Simulation summary

Calculations on the reaction O-H* + HfCl4 → O-HfCl3* + HCl (first ligand exchange) on hydroxylated bixbyite Y2O3(111), with 3.1 bridging OH per nm² (1.94 nm² cell) with r2SCAN+rVV10 (remark: the saddle may be that of another motion) yield a change in activation energy on including ZPE, with the adsorbed state as the initial state of -0.12 eV and a zero-point energy correction to the transition-state energy relative to the separated reactants of -0.07 eV.

Calculations on the reaction O-Ta(NtBu)(NEt2)2* + H2O → O-Ta(NtBu)(NEt2)(OH)* + HNEt2 (co-reactant's ligand exchange; following O-H* + Ta(NtBu)(NEt2)3 → O-Ta(NtBu)(NEt2)2* + HNEt2; the grafted Ta is bonded to two O of the surface) on a-InGaZnO4 with 6.9 OH/nm² (surface cell area 1.16 nm²) with r2SCAN+rVV10 (remark: one patch of a glass that a learned potential made; the reference surface relaxed to a lower form) yield a change in activation energy on including ZPE, with the adsorbed state as the initial state of -0.11 eV, a zero-point energy correction to the transition-state energy relative to the separated reactants of 0.00 eV, a ZPE correction to the adsorption energy of the unreacted adsorbed state of 0.10 eV and a ZPE(separated products) − ZPE(separated reactants) of 0.10 eV.

With r2SCAN+rVV10, we obtain for the etch step (*Si)2(*SiH)SiF + HF(g) → (*Si)2SiF2 + *SiH2 (HF breaking the Si-Si dimer bond; doped with As; As in place of a subsurface Si, two bonds from the site) on Si(100)-(2×1), with one H on each dimer atom (1.18 nm² cell) (remark: a state is metallic, and so sensitive to the k-mesh) a ΔE_ZPE, adsorbed reactant to TS of -0.10 eV, a ZPE correction to the transition-state energy relative to the separated reactants of -0.03 eV and a zero-point energy correction to the adsorption energy prior to reaction of 0.07 eV.

Calculations on the reaction Mg-O-H* + Hf(NMe2)4 → Mg-O-Hf(NMe2)3* + HNMe2 (next cycle's ligand exchange; following O-H* + MgCp2 → O-Mg(C5H5)* + CpH and then O-Mg(C5H5)* + H2O → O-Mg(OH)* + CpH; the grafted Mg is bonded to two O and one OH of the surface) on α-cristobalite SiO2(101) with 4.9 single silanols per nm² (1.63 nm² cell) with r2SCAN+rVV10 (remark: other bonds change too; the reference surface relaxed to a lower form) yield a change in activation energy on including ZPE, with the adsorbed state as the initial state of -0.08 eV and a ZPE correction to the adsorption energy of the unreacted adsorbed state of -0.06 eV.

With r2SCAN+rVV10, we obtain for the etch step CHF3(g) → CHF2 (on 1 Cu) + F (on 3 Cu) (CHF3 breaking its C-F bond) on bare Cu(100) (1.01 nm² cell) a ZPE(TS) − ZPE(adsorbed state) of -0.12 eV, a zero-point energy correction to the transition-state energy, relative to the separated reactants of -0.11 eV, a ZPE correction to the adsorption energy before reaction of 0.01 eV and a change in zero-point energy from the separated reactants to the product of -0.09 eV.

Calculations on the etch step HCl(g) → Cl (on 3 Re) + H (on 3 Re) (HCl breaking its H-Cl bond) on uncovered Re(0001) surface (surface unit cell of 1.05 nm²) with r2SCAN+rVV10 (remark: the saddle may be that of another motion) yield a ZPE(TS) − ZPE(adsorbed state) of -0.03 eV and a zero-point energy correction to the transition-state energy, relative to the separated reactants of 0.00 eV.

With r2SCAN+rVV10, we obtain for the etch step *AlBr + *Br → AlBr2(g) (the Al is an adatom, and takes Br from the terrace) on RuAl(110) with 4.0 Br per nm² on the terrace (surface unit cell of 1.00 nm²) (remark: other bonds change too; r2SCAN+rVV10's magnetism here may be an artefact; the saddle may be that of another motion) a ZPE correction to the activation energy of -0.01 eV.

With r2SCAN+rVV10, we obtain for the reaction CH3Cl(g) → CH3* + Cl* (dissociative adsorption; CH3 goes to the C atom and Cl to the Si atom) at an atom of a step's edge and a top atom bonded to it (bare C and bare Si) on otherwise H-terminated 4H-SiC(0001) with bilayer steps (surface cell area 2.62 nm²) a change in activation energy on including ZPE, with the adsorbed state as the initial state of -0.11 eV, a zero-point energy correction to the transition-state energy relative to the separated reactants of -0.06 eV, a ZPE correction to the adsorption energy of the unreacted adsorbed state of 0.05 eV and a zero-point correction to ΔE_rxn, from the separated reactants to the product of 0.10 eV.

Calculations on the etch step (*N)3Si(NH2) + H2O(g) → (*N)3Si(OH) + NH3(g) (H2O replacing NH2) on amorphous Si3N4 substrate covered with NH2 at 4.3 per nm² and NH at 4.3 per nm² (Si site with initial Si-N bond lengths of 1.73, 1.73, 1.79 and 1.79 Å, cleavage of the 1.73 Å bond, 1.16 nm² surface cell) with r2SCAN+rVV10 (remark: one patch of a glass that a learned potential made; one site of one small amorphous model; the surface is metastable, as it has a lower form) yield a ΔE_ZPE, adsorbed reactant to TS of -0.09 eV, a ZPE correction to the transition-state energy relative to the separated reactants of 0.02 eV and a zero-point energy correction to the adsorption energy prior to reaction of 0.11 eV.

Calculations on the etch step *Mg + *OH + HCl(g) → *Mg-Cl + H2O(g) (HCl turning OH into H2O; once the site has reacted with 1 HCl) on clean MgO(100) (1.41 nm² supercell) with r2SCAN+rVV10 yield a ΔE_ZPE, adsorbed reactant to TS of -0.05 eV, a ZPE correction to the transition-state energy relative to the separated reactants of -0.03 eV, a zero-point energy correction to the adsorption energy prior to reaction of 0.02 eV and a ΔE_ZPE (separated reactants → separated products) of 0.04 eV.

Calculations on the etch step (*Ge)2(*GeH)Ge(OH) + HCl(g) → (*Ge)2(*GeH)GeCl + H2O(g) (HCl replacing OH) on Ge(100)-(2×1) surface with one OH and one H per dimer (all OH on the same side of the dimer row) (at the Ge that starts bonded to O at 1.80, Ge at 2.44, Ge at 2.45 and Ge at 2.52 Å, whose 1.80 Å bond breaks, 1.28 nm² cell) with r2SCAN+rVV10 (remark: the saddle covers only a later part of the step) yield a zero-point correction to the activation barrier (from the start of the path) of 0.02 eV and a ZPE correction to the transition-state energy relative to the separated reactants of 0.15 eV.

Calculations on the ligand transfer F* + BCl3 → Cl* + BFCl2, which hands Cl to the added Al atom (originally bonded to 5 F) on α-AlF3(01-12) + 1 AlF3 (surface unit cell of 1.92 nm²) with r2SCAN+rVV10 yield a ZPE(TS) − ZPE(adsorbed state) of -0.02 eV, a zero-point energy correction to the transition-state energy, relative to the separated reactants of 0.01 eV, a ZPE correction to the adsorption energy before reaction of 0.03 eV and a ZPVE correction to ΔE_rxn (separated products relative to separated reactants) of 0.01 eV.

Calculations on the etch step (*Ge)(*GeH)(*Si)Si(OH) + HF(g) + H2O(g) → (*Ge)(*GeH)SiF(OH) + *SiH + H2O(g) (HF breaking the Si-Si back bond, with H2O as the proton's relay) on Si0.5Ge0.5(100) surface with OH on the Si atom and H on the Ge atom of every dimer, on alternating sides of the dimer row (1.22 nm² surface cell, reaction at Si breaking its 2.36 Å bond, initial-state bond distances 1.66 Å (O), 2.36 Å (Si), 2.40 Å (Ge) and 2.47 Å (Ge)) with r2SCAN+rVV10 (remark: one random arrangement of the alloy; other bonds change too) yield a ΔE_ZPE, adsorbed reactant to TS of -0.15 eV, a ZPE correction to the transition-state energy relative to the separated reactants of 0.05 eV and a ΔE_ZPE (separated reactants → separated products) of 0.03 eV.

Calculations on the reaction SiMe3(NMe2) → SiMe3* + NMe2* (dissociative adsorption) on pristine InAs(110) surface (surface cell area 1.57 nm²) with r2SCAN+rVV10 yield a change in activation energy on including ZPE, with the adsorbed state as the initial state of -0.03 eV, a zero-point energy correction to the transition-state energy relative to the separated reactants of -0.03 eV, a ZPE correction to the adsorption energy of the unreacted adsorbed state of 0.00 eV and a zero-point correction to ΔE_rxn, from the separated reactants to the product of -0.02 eV.

With r2SCAN+rVV10, we obtain for the reaction PH3(g) → PH2* + H* (dissociative adsorption; PH2 goes to the Ga atom and H to the Ge atom) at the two atoms of one dimer (bare Ge and bare Ga) on clean Ge(001)-2×1 (2.56 nm² cell) (remark: the adsorbed state is at another site) a change in activation energy on including ZPE, with the adsorbed state as the initial state of -0.13 eV and a ZPE correction to the adsorption energy of the unreacted adsorbed state of 0.08 eV.

Calculations on the etch step HF(g) → F (on 1 Si) + H (on 1 Co and 1 Si) (HF breaking its H-F bond) on bare CoSi2(111), ending in a Si-Co-Si trilayer (1.10 nm² cell) with r2SCAN+rVV10 yield a ZPE(TS) − ZPE(adsorbed state) of -0.11 eV, a zero-point energy correction to the transition-state energy, relative to the separated reactants of -0.08 eV, a ZPE correction to the adsorption energy before reaction of 0.03 eV and a change in zero-point energy from the separated reactants to the product of -0.01 eV.

Calculations on the reaction Ga(CH3)3(g) + NH2* → NH(Ga(CH3)2)* + CH4(g) (exchange with a surface group; the two bonds swap partners) at a surface Al atom on otherwise hydrogen-covered AlN(0001) surface (3/4 ML H, with an H-terminated Al neighbour, 1.00 nm² supercell) with r2SCAN+rVV10 (remark: the surface rearranged as it relaxed) yield a change in activation energy on including ZPE, with the adsorbed state as the initial state of -0.10 eV, a zero-point energy correction to the transition-state energy relative to the separated reactants of -0.06 eV, a ZPE correction to the adsorption energy of the unreacted adsorbed state of 0.04 eV and a ZPE(separated products) − ZPE(separated reactants) of 0.00 eV.

Calculations on the etch step *OH + *OH → *O + H2O(g) (H2O forming from OH and a neighbouring OH; once the site has reacted with 2 HBr) on bare m-ZrO2(-111) surface (surface unit cell of 1.33 nm²) with r2SCAN+rVV10 (remark: the initial surface may have a lower form; the saddle covers only a later part of the step) yield a ZPE correction to the activation energy of -0.11 eV.

With r2SCAN+rVV10, we obtain for the reaction Ni(CO)4 → Ni(CO)3* + CO* (dissociative adsorption) on bare Ru(0001) facet (surface cell area 1.01 nm²) (remark: other bonds change too) a zero-point-energy correction to the energy barrier from the initial state of the path of -0.01 eV, a zero-point energy correction to the transition-state energy relative to the separated reactants of -0.03 eV and a zero-point correction to ΔE_rxn, from the separated reactants to the product of -0.02 eV.

Calculations on the etch step *AsH + HF(g) → F (on 1 Ga) + *AsH-H (HF splitting its H-F bond) on GaAs(110), with one OH on each top Ga and one H on each top As (1.35 nm² cell) with r2SCAN+rVV10 (remark: the surface is metastable, as it has a lower form) yield a ZPE(TS) − ZPE(adsorbed state) of -0.02 eV, a zero-point energy correction to the transition-state energy, relative to the separated reactants of 0.05 eV, a ZPE correction to the adsorption energy before reaction of 0.07 eV and a change in zero-point energy from the separated reactants to the product of 0.05 eV.

With r2SCAN+rVV10, we obtain for the etch step *OH + *OH → *O + H2O(g) (H2O forming from OH and a neighbouring OH; once the site has reacted with 2 HF) on clean amorphous HfO2 surface (surface unit cell of 1.19 nm²) (remark: one patch of a glass that a learned potential made; the initial surface may have a lower form) a ZPE correction to the activation energy of -0.08 eV and a ZPE correction to ΔEr to the separated products of -0.12 eV.

With r2SCAN+rVV10, we obtain for the reaction MoO2Cl2 → MoO2Cl* + Cl* (dissociative adsorption) on bare hexagonal La2O3(0001) (surface cell area 1.20 nm²) (remark: the saddle covers only a later part of the step) a change in activation energy on including ZPE, with the adsorbed state as the initial state of 0.00 eV and a zero-point energy correction to the transition-state energy relative to the separated reactants of 0.05 eV.

With r2SCAN+rVV10, we obtain for the etch step *PH + HI(g) → I (on 1 P) + *PH-H (HI splitting its H-I bond) on InP(100)-(2×2), ending in P dimers with one H each (1.39 nm² cell) a ZPE(TS) − ZPE(adsorbed state) of 0.04 eV, a zero-point energy correction to the transition-state energy, relative to the separated reactants of 0.06 eV, a ZPE correction to the adsorption energy before reaction of 0.01 eV and a change in zero-point energy from the separated reactants to the product of 0.09 eV.

Calculations on the etch step CF4(g) → CF3 (on 1 O and 1 Ti) + F (on 1 Ti) (CF4 breaking its C-F bond) on clean (110) facet of rutile-structured TiO2 (surface unit cell of 1.15 nm²) with r2SCAN+rVV10 (remark: sensitive to the slab's thickness) yield a ZPE(TS) − ZPE(adsorbed state) of -0.04 eV, a zero-point energy correction to the transition-state energy, relative to the separated reactants of -0.02 eV, a ZPE correction to the adsorption energy before reaction of 0.02 eV and a change in zero-point energy from the separated reactants to the product of 0.01 eV.